According to LAK on r2SCAN geometries, an O atom (bonded to 3 Ga; 3.08 Å from the defect) at an O vacancy (charge +2; the missing O was bonded to 1 In and 2 Ga; nearest metals In at 2.4 Å, Ga at 2.5 Å, Ga at 2.6 Å, Ga at 2.8 Å and Ga at 3.2 Å) in a-InGaO (In:Ga = 1:2) (remark: such values missed their lab check; a learned potential made the glass; includes a lasting rearrangement of the glass) has a C_Q(¹⁷O) of 5.42 MHz. According to LAK on r2SCAN geometries, an O atom (bonded to 2 In and 1 Ga at 1.83 to 2.10 Å) in a-InGaO (In:Ga = 3:1) (pristine, quenched model 7) (remark: such values missed their lab check; a learned potential made the glass) has a C_Q(¹⁷O) of 4.58 MHz. According to HSE06 on r2SCAN geometries, an O atom (bonded to 2 Ga and 1 Zn; 2.93 Å from the defect) at an O vacancy holding one H (charge +1; as H on metal; the missing O was bonded to 1 Ga and 3 Zn; nearest metals Zn at 2.0 Å, Zn at 2.0 Å, Ga at 2.1 Å, Zn at 2.1 Å and Ga at 3.2 Å) in a-GaZnO (Ga:Zn = 1:1) (remark: such values missed their lab check; a learned potential made the glass) has a C_Q(¹⁷O) of 4.71 MHz. According to r2SCAN with semicore states, an O atom (bonded to 2 In and 1 Ga at 1.89 to 2.18 Å) in amorphous In-Ga oxide (In:Ga = 2:1) (defect-free, quenched sample 7) (remark: such values missed their lab check; a learned potential made the glass) has a C_Q(¹⁷O) of 3.40 MHz. According to DFT-r2SCAN, an O atom (bonded to 1 Ga and 2 Zn; 3.98 Å from the defect) at interstitial H (charge -1; as a hydroxyl; nearest metals In at 2.5 Å, Zn at 2.7 Å, Zn at 2.7 Å, In at 3.6 Å and Ga at 3.6 Å) in low-density a-InGaZnO₄ model with ρ = 4.75 g·cm⁻³ (remark: such values missed their lab check; a learned potential made the glass; metals trap two of the electrons, and in HSE06 such forms are almost never as stable as charge +1) has a C_Q(¹⁷O) of 4.56 MHz and a quadrupole asymmetry parameter η of 0.61. According to DFT-r2SCAN, an O atom (of a hydroxyl; neighbours Zn at 2.02 Å (which has 4 O), Zn at 2.08 Å (4 O), In at 2.46 Å (5 O); H at 0.989 Å; 0.99 Å from the defect) at interstitial H (charge +1; as a hydroxyl; nearest metals Zn at 2.2 Å, Zn at 2.4 Å, Ga at 2.4 Å, In at 2.7 Å and Zn at 2.8 Å) in In-Ga-Zn oxide (amorphous, 1:3:6 metal atomic ratio) (remark: such values missed their lab check; a learned potential made the glass) has a C_Q(¹⁷O) of -3.83 MHz and a quadrupole asymmetry parameter η of 0.58. At the DFT-r2SCAN level, an O atom (bonded to 3 Ga; 3.66 Å from the defect) at an O vacancy holding one H (charge -1; as H on metal; the missing O was bonded to 1 In, 1 Ga and 1 Zn; nearest metals Ga at 1.6 Å, Zn at 1.7 Å, In at 2.5 Å, Zn at 3.2 Å and Ga at 3.2 Å) in In-Ga-Zn oxide (amorphous, 1:2:1 metal atomic ratio) (remark: such values missed their lab check; a learned potential made the glass; metals trap two of the electrons, and in HSE06 such forms are almost never as stable as charge +1) shows a C_Q(¹⁷O) of 5.33 MHz and a quadrupole asymmetry parameter η of 0.51. At the r2SCAN with semicore states level, an O atom (bonded to 2 In, 1 Ga and 1 Zn at 1.92 to 2.31 Å) in In-Ga-Zn oxide (amorphous, 3:1:1 metal atomic ratio) (pristine, quenched model 7) (remark: such values missed their lab check; a learned potential made the glass) shows a C_Q(¹⁷O) of 2.03 MHz. According to DFT-r2SCAN, an O atom (bonded to 1 In and 2 Ga; 2.68 Å from the defect) at an O vacancy (charge +2; the missing O was bonded to 1 In and 2 Ga; nearest metals Ga at 2.4 Å, Ga at 2.6 Å, In at 2.6 Å, In at 3.0 Å and Ga at 3.1 Å) in a-InGaO (In:Ga = 1:5) (remark: such values missed their lab check; a learned potential made the glass; includes a lasting rearrangement of the glass) has a C_Q(¹⁷O) of 5.53 MHz and a quadrupole asymmetry parameter η of 0.45. At the LAK on r2SCAN geometries level, an O atom (bonded to 3 Ga and 1 Zn; 3.31 Å from the defect) at an O vacancy (charge +2; the missing O was bonded to 2 Ga and 1 Zn; nearest metals Ga at 1.9 Å, Ga at 2.2 Å, Zn at 2.5 Å, Ga at 3.4 Å and Ga at 3.5 Å) in a-GaZnO (Ga:Zn = 2:1) (remark: such values missed their lab check; a learned potential made the glass) shows a C_Q(¹⁷O) of 2.22 MHz. At the r2SCAN with semicore states level, an O atom (bonded to 1 Ga and 3 Zn at 2.03 to 2.12 Å) in a-GaZnO (Ga:Zn = 1:5) (pristine, quenched model 6) (remark: such values missed their lab check; a learned potential made the glass) shows a C_Q(¹⁷O) of 3.10 MHz. According to HSE06 on r2SCAN geometries, an O atom (bonded to 1 Ga and 3 Zn; 2.91 Å from the defect) at an O vacancy holding one H (charge +1; as H on metal; the missing O was bonded to 1 Ga and 3 Zn; nearest metals Zn at 1.8 Å, Zn at 1.9 Å, Zn at 2.8 Å, Ga at 3.0 Å and Zn at 3.2 Å) in amorphous Ga-Zn oxide (Ga:Zn = 1:2) (remark: such values missed their lab check; a learned potential made the glass; includes a lasting rearrangement of the glass; the sign means little, as η is near 1) has a C_Q(¹⁷O) of -3.59 MHz. According to LAK on r2SCAN geometries, an O atom (of a hydroxyl; neighbours Zn at 2.02 Å (which has 4 O), Zn at 2.03 Å (4 O), Zn at 2.08 Å (4 O); H at 0.997 Å; 1.0 Å from the defect) at interstitial H (charge +1; as a hydroxyl; nearest metals Zn at 2.3 Å, Zn at 2.4 Å, Zn at 2.6 Å, In at 2.8 Å and Zn at 3.0 Å) in In-Ga-Zn oxide (amorphous, 5:1:3 metal atomic ratio) (remark: such values missed their lab check; a learned potential made the glass) has a C_Q(¹⁷O) of -4.32 MHz and a quadrupole asymmetry parameter η of 0.52. According to LAK on r2SCAN geometries, an O atom (bonded to 2 In, 1 Ga and 1 Zn; 3.54 Å from the defect) at an O vacancy (charge 0; the missing O was bonded to 2 In, 1 Ga and 1 Zn; nearest metals In at 1.7 Å, Ga at 1.8 Å, Zn at 2.2 Å, In at 2.4 Å and In at 3.4 Å) in In-Ga-Zn oxide (amorphous, 3:2:1 metal atomic ratio) (remark: such values missed their lab check; a learned potential made the glass) has a C_Q(¹⁷O) of 2.56 MHz. According to LAK on r2SCAN geometries, an O atom (neighbours Ga at 1.78 Å (which has 4 O), Zn at 1.91 Å (5 O), Zn at 1.93 Å (3 O); 2.75 Å from the defect) at an O vacancy holding one H (charge -1; as H on metal; the missing O was bonded to 2 Ga and 1 Zn; nearest metals Ga at 1.5 Å, Ga at 1.7 Å, Zn at 2.3 Å, Ga at 3.2 Å and Ga at 3.3 Å) in In-Ga-Zn oxide (amorphous, 1:3:2 metal atomic ratio) (remark: such values missed their lab check; a learned potential made the glass; metals trap two of the electrons, and in HSE06 such forms are almost never as stable as charge +1) has a C_Q(¹⁷O) of 3.77 MHz and a quadrupole asymmetry parameter η of 0.39. At the LAK on r2SCAN geometries level, an O atom (bonded to 3 In and 2 Zn; to 2 In and 2 Zn without the defect; 3.89 Å from the defect) at an O vacancy (charge +2; the missing O was bonded to 4 In and 1 Zn; nearest metals In at 2.3 Å, In at 2.3 Å, Zn at 2.4 Å, In at 2.4 Å and In at 2.5 Å) in amorphous In-Zn oxide (In:Zn = 2:1) (remark: such values missed their lab check; a learned potential made the glass) shows a C_Q(¹⁷O) of -1.15 MHz. At the HSE06 on r2SCAN geometries level, an O atom (bonded to 1 In and 3 Zn; 2.99 Å from the defect) at an O vacancy holding two H (charge +2; as one H on metal and a hydroxyl; the missing O was bonded to 2 In and 2 Zn; nearest metals Zn at 1.9 Å, In at 2.1 Å, Zn at 2.6 Å, In at 3.0 Å and In at 3.6 Å) in a-InZnO (In:Zn = 1:1) (remark: such values missed their lab check; a learned potential made the glass; the sign means little, as η is near 1) shows a C_Q(¹⁷O) of -2.55 MHz. According to HSE06 on r2SCAN geometries, an O atom (bonded to 2 Ga and 2 Zn; 2.57 Å from the defect) at an O vacancy (charge +2; the missing O was bonded to 1 In, 1 Ga and 2 Zn; nearest metals Zn at 2.1 Å, Zn at 2.3 Å, In at 2.4 Å, Ga at 2.4 Å and Zn at 3.3 Å) in In-Ga-Zn oxide (amorphous, 2:1:3 metal atomic ratio) (remark: such values missed their lab check; a learned potential made the glass) has a C_Q(¹⁷O) of -3.44 MHz. According to r2SCAN with semicore states, an O atom (bonded to 3 Ga at 1.85 to 1.91 Å) in In-Ga-Zn oxide (amorphous, 2:3:1 metal atomic ratio) (pristine, quenched model 5) (remark: such values missed their lab check; a learned potential made the glass) has a C_Q(¹⁷O) of 4.88 MHz. At the r2SCAN with semicore states level, an O atom (bonded to 4 Zn at 1.96 to 2.08 Å) in a-InZnO (In:Zn = 1:5) (pristine, quenched model 3) (remark: such values missed their lab check; a learned potential made the glass) shows a C_Q(¹⁷O) of -3.22 MHz. At the LAK on r2SCAN geometries level, an O atom (bonded to 3 In and 1 Ga; to 2 In and 1 Ga without the defect; 2.91 Å from the defect) at an O vacancy (charge +2; the missing O was bonded to 4 In; nearest metals In at 2.0 Å, In at 2.2 Å, In at 2.3 Å, In at 2.3 Å and Ga at 3.4 Å) in In-Ga-Zn oxide (amorphous, 10:1:1 metal atomic ratio) (remark: such values missed their lab check; a learned potential made the glass) shows a C_Q(¹⁷O) of -3.53 MHz. According to LAK on r2SCAN geometries, an O atom (bonded to 1 In and 3 Zn; 3.47 Å from the defect) at interstitial H (charge -1; as a hydroxyl; nearest metals Zn at 2.4 Å, Zn at 2.4 Å, In at 2.6 Å, In at 2.7 Å and Zn at 2.7 Å) in amorphous In-Zn oxide (In:Zn = 1:2) (remark: such values missed their lab check; a learned potential made the glass; it may ionize in a larger cell; metals trap two of the electrons, and in HSE06 such forms are almost never as stable as charge +1; includes a lasting rearrangement of the glass) has a C_Q(¹⁷O) of -2.79 MHz. At the DFT-r2SCAN level, an O atom (bonded to 1 In, 1 Ga and 1 Zn; 3.07 Å from the defect) at interstitial H (charge -1; as a hydroxyl; nearest metals Zn at 2.4 Å, In at 2.5 Å, Zn at 2.6 Å, Zn at 3.0 Å and In at 3.0 Å) in In-Ga-Zn oxide (amorphous, 2:1:2 metal atomic ratio) (remark: such values missed their lab check; a learned potential made the glass; it may ionize in a larger cell; metals trap two of the electrons, and in HSE06 such forms are almost never as stable as charge +1; includes a lasting rearrangement of the glass) shows a C_Q(¹⁷O) of -3.64 MHz and a quadrupole asymmetry parameter η of 0.87. According to HSE06 on r2SCAN geometries, an O atom (bonded to 1 In, 1 Ga and 1 Zn; 2.95 Å from the defect) at an O vacancy (charge 0; the missing O was bonded to 3 In and 1 Ga; nearest metals In at 1.5 Å, Ga at 1.8 Å, In at 2.3 Å, In at 2.4 Å and Zn at 3.0 Å) in In-Ga-Zn oxide (amorphous, 3:1:2 metal atomic ratio) (remark: such values missed their lab check; a learned potential made the glass; it may ionize in a larger cell) has a C_Q(¹⁷O) of 6.05 MHz.